Computed values

| compound | symmetry | method | result |
|---|---|---|---|
| DyPtGa | Pnma | r²SCAN | field gradient Vzz (Pt) 29.3 ×10²¹ V/m²; field gradient's asymmetry (Pt) 0.31 |
| Y₂Au₂Sn | P4₂/mnm | r²SCAN | field gradient Vzz (Au) -10.5 ×10²¹ V/m²; field gradient's asymmetry (Au) 0.15; quadrupole coupling size (Au) 139 MHz; highest NQR line (Au) 69.5 MHz |
| Tl3Bi2InTe6 | C2/m | r²SCAN+rVV10 | field gradient Vzz (Bi) 0.49 ×10²¹ V/m²; field gradient's asymmetry (Bi) 0.89; quadrupole coupling size (Bi) 5.00 MHz; highest NQR line (Bi) 0.777 MHz |
| Hg₂ReF₆ | Cmmm | r²SCAN+rVV10 | field gradient Vzz (Hg) -24.3 ×10²¹ V/m²; field gradient's asymmetry (Hg) 0.06; quadrupole coupling size (Hg) 228 MHz; highest NQR line (Hg) 114 MHz |
| ZrRhPt | P6₃/mmc | r²SCAN | field gradient Vzz (Pt) -13.5 ×10²¹ V/m²; field gradient's asymmetry (Pt) 0.00 |
| La₂YNi | Pnma | r²SCAN | field gradient Vzz (La) -6.51 ×10²¹ V/m²; field gradient's asymmetry (La) 0.57; quadrupole coupling size (La) 32.4 MHz; highest NQR line (La) 6.71 MHz; field gradient Vzz (Y) -5.44 ×10²¹ V/m²; field gradient's asymmetry (Y) 0.07 |
| U₂Ir₂Sn | P4/mbm | r²SCAN | field gradient Vzz (Ir) 30.5 ×10²¹ V/m²; field gradient's asymmetry (Ir) 0.61; quadrupole coupling size (Ir) 602 MHz; highest NQR line (Ir) 319 MHz |
| NiPd₆Cu₂ | Fmmm | r²SCAN | field gradient Vzz (Ni) 2.76 ×10²¹ V/m²; field gradient's asymmetry (Ni) 0.85; quadrupole coupling size (Ni) 10.8 MHz; highest NQR line (Ni) 6.03 MHz; field gradient Vzz (Cu) -0.83 ×10²¹ V/m²; field gradient's asymmetry (Cu) 0.51 |
| CaY₂Au₂ | P4/mbm | r²SCAN | field gradient Vzz (Au) -16.4 ×10²¹ V/m²; field gradient's asymmetry (Au) 0.64; quadrupole coupling size (Au) 217 MHz; highest NQR line (Au) 116 MHz |
| V₃NiAu | I4mm | r²SCAN | field gradient Vzz (Au) -11.6 ×10²¹ V/m²; field gradient's asymmetry (Au) 0.03; quadrupole coupling size (Au) 154 MHz; highest NQR line (Au) 76.8 MHz |
| CrNiPdPt | I4̄m2 | r²SCAN | field gradient Vzz (Ni) 0.85 ×10²¹ V/m² |
| CuAg₃Au₄ | I4/mmm | r²SCAN | field gradient Vzz (Au) 6.12 ×10²¹ V/m²; field gradient's asymmetry (Au) 0.25 |
| Zr2Ti3Ir | R-3m | r²SCAN | field gradient Vzz (Ir) 25.1 ×10²¹ V/m²; field gradient's asymmetry (Ir) 0.00; quadrupole coupling size (Ir) 494 MHz; highest NQR line (Ir) 247 MHz |
| ScIrGa₂ | Cmcm | r²SCAN | field gradient Vzz (Ir) 12.7 ×10²¹ V/m²; field gradient's asymmetry (Ir) 0.37 |
| CaTi₂IrO₈ | Cmmm | r²SCAN | field gradient Vzz (Ir) -11.4 ×10²¹ V/m²; field gradient's asymmetry (Ir) 0.57; quadrupole coupling size (Ir) 226 MHz; highest NQR line (Ir) 119 MHz |
| YScZn | I4mm | r²SCAN | field gradient Vzz (Zn) -0.88 ×10²¹ V/m²; field gradient's asymmetry (Zn) 0.55; quadrupole coupling size (Zn) 2.59 MHz; highest NQR line (Zn) 0.738 MHz |
| V₆Ru₅Ir | P2/m | r²SCAN | field gradient Vzz (Ir) -5.75 ×10²¹ V/m²; field gradient's asymmetry (Ir) 0.99; quadrupole coupling size (Ir) 113 MHz; highest NQR line (Ir) 65.2 MHz |
| Hf6MnPt2 | Amm2 | r²SCAN | field gradient Vzz (Pt) -28.9 ×10²¹ V/m²; field gradient's asymmetry (Pt) 0.91 |
| TiPt | Pnma | r²SCAN | field gradient Vzz (Pt) 20.1 ×10²¹ V/m²; field gradient's asymmetry (Pt) 0.01 |
| SrCa₂PdPt₆B₂ | R3̄m | r²SCAN | field gradient Vzz (Pt) -21.6 ×10²¹ V/m²; field gradient's asymmetry (Pt) 0.39; field gradient Vzz (B) -0.24 ×10²¹ V/m²; quadrupole coupling size (B) 0.234 MHz; highest NQR line (B) 0.117 MHz |
| LaY₂Sb | Cmcm | r²SCAN+rVV10 | field gradient Vzz (Sb) -6.41 ×10²¹ V/m²; field gradient's asymmetry (Sb) 0.21; quadrupole coupling size (Sb) 84.1 MHz; highest NQR line (Sb) 25.0 MHz |
| Pd3Au2Bi2 | C2/m | r²SCAN | field gradient Vzz (Au) -10.6 ×10²¹ V/m²; field gradient's asymmetry (Au) 0.71; quadrupole coupling size (Au) 140 MHz; highest NQR line (Au) 75.5 MHz |
| MgIrGa | P-6m2 | r²SCAN | field gradient Vzz (Ir) -9.83 ×10²¹ V/m²; field gradient's asymmetry (Ir) 0.00 |
| Pd₂AgAu | I4/mmm | r²SCAN | field gradient Vzz (Au) -4.13 ×10²¹ V/m²; field gradient's asymmetry (Au) 0.00; quadrupole coupling size (Au) 54.6 MHz; highest NQR line (Au) 27.3 MHz |
| La₆IrAu₂ | P2₁/c | r²SCAN | field gradient Vzz (Ir) -13.2 ×10²¹ V/m²; field gradient's asymmetry (Ir) 0.92; quadrupole coupling size (Ir) 260 MHz; highest NQR line (Ir) 147 MHz; field gradient Vzz (Au) -14.2 ×10²¹ V/m²; field gradient's asymmetry (Au) 0.85 |
| CaPdPt₃B | P6/mmm | r²SCAN | field gradient Vzz (Pt) -23.9 ×10²¹ V/m²; field gradient's asymmetry (Pt) 0.58 |
| Mg₄IrAg₃ | P4/mmm | r²SCAN | field gradient Vzz (Ir) 8.80 ×10²¹ V/m²; field gradient's asymmetry (Ir) 0.00; quadrupole coupling size (Ir) 174 MHz; highest NQR line (Ir) 86.8 MHz |
| Sc₃InS | Pnma | r²SCAN | field gradient Vzz (In) 14.5 ×10²¹ V/m²; field gradient's asymmetry (In) 0.31; quadrupole coupling size (In) 271 MHz; highest NQR line (In) 44.9 MHz; field gradient Vzz (S) 0.35 ×10²¹ V/m²; field gradient's asymmetry (S) 0.52 |
| YScPdPt | Amm2 | r²SCAN | field gradient Vzz (Pt) 16.3 ×10²¹ V/m²; field gradient's asymmetry (Pt) 0.49 |
| Ti₅AuZn₆ | Immm | r²SCAN | field gradient Vzz (Au) 12.8 ×10²¹ V/m²; field gradient's asymmetry (Au) 0.36; quadrupole coupling size (Au) 170 MHz; highest NQR line (Au) 86.6 MHz |
| LaAu₂Ga₃ | P6/mmm | r²SCAN | field gradient Vzz (Au) -13.4 ×10²¹ V/m²; field gradient's asymmetry (Au) 0.00 |
| Pt₉AuGa₂ | P4/mmm | r²SCAN | field gradient Vzz (Au) 2.03 ×10²¹ V/m²; field gradient's asymmetry (Au) 0.00; quadrupole coupling size (Au) 26.9 MHz; highest NQR line (Au) 13.4 MHz |